Ti6ON2 (space group P-31m) was studied in isotropic Eliashberg theory in r2SCAN, where its isotropic Eliashberg T_c equals 0.9 K.

the titanium vanadium carbide Ti2V3C5 (space group C2/m) was studied in isotropic Eliashberg theory in PBEsol, where its isotropic Eliashberg T_c equals 6.9 K.

intermetallic CsPb12 (space group I4/mmm) was studied in isotropic Eliashberg theory in r2SCAN, where its isotropic Eliashberg T_c equals 5.1 K.

Nb4N5 (space group I4/m) was studied in isotropic Eliashberg theory in PBEsol, where its isotropic Eliashberg T_c equals 8.5 K.

Within isotropic Eliashberg theory in r2SCAN, TiNb2C2 (space group R-3m) (spin-orbit: if heavy) is found to have an isotropic Eliashberg T_c of 0.0 K.

Within isotropic Eliashberg theory in r2SCAN, Y3Ge5 (space group P-62c) is found to have an isotropic Eliashberg T_c of 0.0 K.

the molybdenum nickel boride MoNiB2 (space group Pnma) was studied in isotropic Eliashberg theory in PBEsol, where its isotropic Eliashberg T_c equals 0.0 K.

the zirconium gallium nitride Zr3GaN (space group Cmcm) was studied in isotropic Eliashberg theory in r2SCAN, where its isotropic Eliashberg T_c equals 0.4 K.

Within isotropic Eliashberg theory in r2SCAN, Zr2SnC MAX phase is found to have an isotropic Eliashberg T_c of 0.1 K.

Within isotropic Eliashberg theory in PBEsol, intermetallic Nb3Mo3Al2 (space group R32) is found to have an isotropic Eliashberg T_c of 8.5 K.

Within isotropic Eliashberg theory in r2SCAN, intermetallic Y4PtGa3 (space group Imm2) is found to have an isotropic Eliashberg T_c of 0.1 K.

La2Pt4Al3 (space group Cmce) was studied in isotropic Eliashberg theory in r2SCAN, where its isotropic Eliashberg T_c equals 2.0 K.

Within isotropic Eliashberg theory in r2SCAN, Hf2PbC MAX phase is found to have an isotropic Eliashberg T_c of 0.4 K.

the niobium boride Nb5B6 (space group Cmmm) was studied in isotropic Eliashberg theory in r2SCAN, where its isotropic Eliashberg T_c equals 0.1 K.

the scandium zirconium nitride ScZrN2 (space group R-3m) was studied in isotropic Eliashberg theory in r2SCAN, where its isotropic Eliashberg T_c equals 4.3 K.

the palladium germanide PdGe2 (space group Pnnm) was studied in isotropic Eliashberg theory in PBEsol, where its isotropic Eliashberg T_c equals 0.5 K.

Within isotropic Eliashberg theory in PBEsol, the vanadium molybdenum silicide V3Mo3Si2 (space group R32) is found to have an isotropic Eliashberg T_c of 0.1 K.

the scandium gallium sulfide Sc8GaS4 (space group I4/m) was studied in isotropic Eliashberg theory in r2SCAN, where its isotropic Eliashberg T_c equals 0.0 K.

Within isotropic Eliashberg theory in r2SCAN, the yttrium indium sulfide Y8InS4 (space group I4/m) is found to have an isotropic Eliashberg T_c of 0.0 K.

Within isotropic Eliashberg theory in r2SCAN, intermetallic CaMg4Zn2 (space group P42/mnm) is found to have an isotropic Eliashberg T_c of 0.4 K.

the platinum indium germanide Pt7InGe2 (space group I4/mmm) was studied in isotropic Eliashberg theory in PBEsol, where its isotropic Eliashberg T_c equals 0.0 K.

Sc4TiN5 (space group I4/m) was studied in isotropic Eliashberg theory in PBEsol, where its isotropic Eliashberg T_c equals 0.0 K.

Sc2CuAl3 (space group R-3m) was studied in isotropic Eliashberg theory in r2SCAN, where its isotropic Eliashberg T_c equals 0.0 K.

Within isotropic Eliashberg theory in r2SCAN, the lanthanum zinc oxide La3ZnO (space group Imma) is found to have an isotropic Eliashberg T_c of 2.5 K.